Computed values

* ordered MgTe0.5Se0.5 (P4/mmm): MS1 E_onset (α = 10 μm⁻¹) 3.338 eV, optical reflectance for 589 nm light 23.43 %, index of refraction n for 589 nm light 2.876, absorption index k at 589 nm 0.012, index of refraction n for 193 nm light 2.246, absorption index k at 193 nm 2.419
* Mg2Si (Fm-3m): r2SCAN E_onset (α = 10 μm⁻¹) 2.409 eV, optical reflectance for 589 nm light 43.88 %, index of refraction n for 589 nm light 4.925, absorption index k at 589 nm 0.030, absorption index k at 193 nm 2.194; vs experiment: refractive index = 4 (at 550 nm, approximate value)